Computed values

- gaseous AlF3(OMe2), name: (dimethyl ether)trifluoroaluminium: ωB97M-V//ωB97X-D3(BJ) O 2p character of the orbital vacated on vertical ionization 58 %, H 1s character of the orbital vacated on vertical ionization 20 %, C 2p character of the orbital vacated on vertical ionization 12 %, F 2p character of the orbital vacated on vertical ionization 8 %, rms radius of the hole orbital for vertical ionization 1.6 Å
- gaseous AlH2(OEt), name: ethoxodihydridoaluminium: ωB97M-V//ωB97X-D3(BJ) O 2p character of the orbital vacated on vertical ionization 52 %, H 1s character of the orbital vacated on vertical ionization 33 %, C 2p character of the orbital vacated on vertical ionization 8 %, rms radius of the hole orbital for vertical ionization 1.8 Å
- gaseous Me2SO, name: dimethyl sulfoxide: ωB97M-V//ωB97X-D3(BJ) O 2p character of the orbital vacated on vertical ionization 58 %, S 3p character of the orbital vacated on vertical ionization 20 %, C 2p character of the orbital vacated on vertical ionization 7 %, S 3s character of the orbital vacated on vertical ionization 6 %, fraction of the orbital vacated by vertical ionization not spanned by the occupied free-atom shells 5 %, rms radius of the hole orbital for vertical ionization 1.5 Å
- gaseous CrO2H2, name: dihydridodioxochromium: ωB97M-V//ωB97X-D3(BJ) O 2p character of the orbital vacated on vertical ionization 98 %, rms radius of the hole orbital for vertical ionization 1.5 Å
- gaseous SOF4, name: thionyl tetrafluoride: ωB97M-V//ωB97X-D3(BJ) O 2p character of the orbital vacated on vertical ionization 73 %, F 2p character of the orbital vacated on vertical ionization 24 %, rms radius of the hole orbital for vertical ionization 1.3 Å
- gaseous SbO2F, name: fluorodioxoantimony: ωB97M-V//ωB97X-D3(BJ) O 2p character of the orbital vacated on vertical ionization 93 %, rms radius of the hole orbital for vertical ionization 1.2 Å
- gaseous ZrCl(OMe)3, name: chlorotrimethoxozirconium: ωB97M-V//ωB97X-D3(BJ) O 2p character of the orbital vacated on vertical ionization 78 %, H 1s character of the orbital vacated on vertical ionization 14 %, C 2p character of the orbital vacated on vertical ionization 6 %, rms radius of the hole orbital for vertical ionization 2.5 Å
- gaseous SO3, name: sulfur trioxide: ωB97M-V//ωB97X-D3(BJ) O 2p character of the orbital vacated on vertical ionization 100 %, rms radius of the hole orbital for vertical ionization 1.6 Å
- gaseous SiF3(OtBu), name: (tert-butoxy)trifluorosilane: ωB97M-V//ωB97X-D3(BJ) O 2p character of the orbital vacated on vertical ionization 44 %, C 2p character of the orbital vacated on vertical ionization 40 %, H 1s character of the orbital vacated on vertical ionization 7 %, rms radius of the hole orbital for vertical ionization 1.7 Å
- gaseous Si(OH)2(OMe), name: dihydroxo(methoxo)silicon: ωB97M-V//ωB97X-D3(BJ) O 2p character of the orbital vacated on vertical ionization 30 %, Si 3s character of the orbital vacated on vertical ionization 30 %, Si 3p character of the orbital vacated on vertical ionization 29 %, fraction of the orbital vacated by vertical ionization not spanned by the occupied free-atom shells 7 %, rms radius of the hole orbital for vertical ionization 1.6 Å
- gaseous SiMe(OH)3, name: trihydroxy(methyl)silane: ωB97M-V//ωB97X-D3(BJ) O 2p character of the orbital vacated on vertical ionization 55 %, C 2p character of the orbital vacated on vertical ionization 34 %, rms radius of the hole orbital for vertical ionization 1.8 Å
- gaseous Y(OH)3, name: trihydroxoyttrium: ωB97M-V//ωB97X-D3(BJ) O 2p character of the orbital vacated on vertical ionization 99 %, rms radius of the hole orbital for vertical ionization 2.2 Å
- gaseous GaCl2(OiPr), name: dichloro(isopropoxo)gallium: ωB97M-V//ωB97X-D3(BJ) O 2p character of the orbital vacated on vertical ionization 64 %, C 2p character of the orbital vacated on vertical ionization 19 %, H 1s character of the orbital vacated on vertical ionization 8 %, rms radius of the hole orbital for vertical ionization 1.6 Å
- gaseous GaF3(thf), name: trifluoro(tetrahydrofuran)gallium: ωB97M-V//ωB97X-D3(BJ) O 2p character of the orbital vacated on vertical ionization 56 %, H 1s character of the orbital vacated on vertical ionization 21 %, C 2p character of the orbital vacated on vertical ionization 16 %, F 2p character of the orbital vacated on vertical ionization 4 %, rms radius of the hole orbital for vertical ionization 1.6 Å
- gaseous Cu(O2CH), name: (formato)copper: ωB97M-V//ωB97X-D3(BJ) O 2p character of the orbital vacated on vertical ionization 51 %, Cu 3d character of the orbital vacated on vertical ionization 46 %, rms radius of the hole orbital for vertical ionization 1.5 Å
- gaseous HfF2(OH)2, name: difluorodihydroxohafnium: ωB97M-V//ωB97X-D3(BJ) O 2p character of the orbital vacated on vertical ionization 94 %, rms radius of the hole orbital for vertical ionization 1.9 Å